Within PBE+D3(BJ), Ge1 S2 Se2 Sn1 (space group Pm, no. 6) is found to have a lowest zone-center optical phonon frequency (negative if imaginary) of 73.80 cm-1.

Ag1 Mo1 (space group Cmmm, no. 65) was studied in MACE-MPA-0 (machine-learned potential), where its bulk modulus B_0 equals 183 GPa.

Within MACE-MPA-0 (machine-learned potential), Al1 N3 Sc1 Y1 (space group P3m1, no. 156) is found to have a C44 of 111.6 GPa, a Poisson's ratio (Hill) of 0.252, a longitudinal acoustic velocity (polycrystalline average) of 8.172 km/s, a polycrystalline transverse sound velocity of 4.706 km/s and a Debye temperature from elastic constants of 688.2 K.

Cu1 Ta1 (space group P-6m2, no. 187) was studied in MACE-MPA-0 (machine-learned potential) (remark: without LO-TO splitting), where its highest phonon wavenumber at q = 0 (without LO–TO splitting) equals 163 cm-1.

Within DFT (PBE), BaAlSiH (space group P3m1) (-0.5% biaxial strain in the (0001) plane) is found to have a lowest zone-center optical phonon frequency (negative if imaginary) of 136.6 cm-1.

ZrTiS2Se2 (space group Pm) (+1.2% biaxial strain in the (100) plane) was studied in PBE+D3(BJ), where its volume equals 21 Å^3/atom.

Within DFT-LDA, Bi2 Pt8 Te1 (space group P4/mmm, no. 123) (external pressure of 1.5 GPa) is found to have a N(E) within ~0.4 eV of E_F of 0.427 states/eV per atom.

HgZnS2 (space group P3m1) (-3% uniaxial strain along [11-20]) was studied in DFT (PBEsol), where its lowest zone-center optical phonon frequency (negative if imaginary) equals 36.02 cm-1.

Within revPBE, ordered GaTe0.5S0.5 (space group P4/mmm, no. 123) (external pressure of 1 GPa) is found to have a calculated band gap of 0.0 eV.

Within DFT (PBEsol), O6 Pb2 Ti1 Zr1 (space group R3m, no. 160) (uniaxial strain ε = -2% along [0001]) is found to have a lattice parameter a of 5.734 Å, a lattice parameter c of 13.88 Å, a density of 8.183 g/cm3, a mean distance to the closest neighbouring atom of 2.059 Å, a shortest Pb–X distance (X in the first shell) of 2.457 Å and a distance from Pb to its farthest first-shell neighbor of 2.502 Å.

GeC7 (space group P-43m) (-0.5% biaxial strain in the (001) plane) was studied in DFT (PBEsol), where its hole eff. mass (directional harmonic avg.) equals 0.336 m0, its energy difference ΔE with respect to the unstrained lattice equals 0.843 meV per atom and its half-trace of the in-plane stress tensor (compression negative) equals -4.011 GPa.

In2 Lu1 Si1 (space group P4/mmm, no. 123) was studied in PET-MAD-S 1.6 (machine-learned potential) (remark: without LO-TO splitting), where its highest phonon wavenumber at q = 0 (without LO–TO splitting) equals 176 cm-1.

In1 Mg10 Tl1 (space group C2, no. 5) was studied in revTPSS (remark: doubtful: it includes the strain energy of another functional's geometry), where its formation energy per atom equals 0.0 eV/atom.

A 2D sheet of Al1 As2 B1 was studied in DFT-LDA, where its ionization potential (IP) equals 5.2 eV.

Within PET-MAD-S 1.6 (machine-learned potential), In1 Na1 Y2 Zn8 (space group Pmm2, no. 25) is found to have a formation energy per atom of -0.3 eV/atom.

As2 Bi2 Zn4 Zr1 (space group P4/mmm, no. 123) was studied in DFT (PBEsol), where its volume equals 22 Å^3/atom.